Calculated properties

dissociation step *Co(PF3)4 → *Co(PF3)3 + *PF3 on the (0001) facet of Co; rev-vdW-DF2; d(Co–P) at the transition state for the bond being cleaved 2.83 Å; magnitude of the imaginary vibrational wavenumber at the saddle point, slab kept rigid 108 1/cm; net Bader charge on the adsorbate in the activated complex -0.98 e; zero-point energy correction to the forward activation energy -0.06 eV